aqueous-phase Zr–O bond scission by HF + H$_{3}$O⁺ in the ZrO$_{2}$ model cluster Zr(OH)F$_{2}$-OZr(OH)$_{3}$, pathway with the new ligand coordinating to the metal first, 3 additional explicit waters, preformed etchant complex at 1 mol/L / ωB97M-V/SMD//B3LYP-D4 (remark: this method missed its lab check; includes the metal's uptake of water; the metal may hold too few waters; forms with a further bridge, which can be much lower, were left out) / electronic energy of the reactant complex relative to the isolated reactants -220.6 kJ/mol / electronic energy change from the separated reactants to the first transition state (forming the Zr-F bond) -196.9 kJ/mol / electronic energy change from the separated reactants to the first intermediate (metal bearing a new group other than water, bond still intact) -260.3 kJ/mol / E$_{el}$(TS2, 2 H transfers) − E$_{el}$(separated reactants) -207.3 kJ/mol / electronic energy, with respect to the isolated reactants, of the second intermediate with the bond unbroken and a new group other than H2O bound to the metal centre -262.5 kJ/mol / ΔE(TS3, Zr–O cleavage) relative to isolated reactants -211.1 kJ/mol
the aqueous oxidation of the Ge-H bond of Ge(GeH3)3-H (a cluster model of germanium) by H2SO5, 3 further explicit waters, etchant at 1 mol/L, its parts already together, one-step oxidation / ωB97M-V/SMD//B3LYP-D4 (remark: this method missed its lab check) / electronic energy of the reactant complex relative to the isolated reactants -26.1 kJ/mol / product complex (PC) electronic energy relative to infinitely separated reactants -431.4 kJ/mol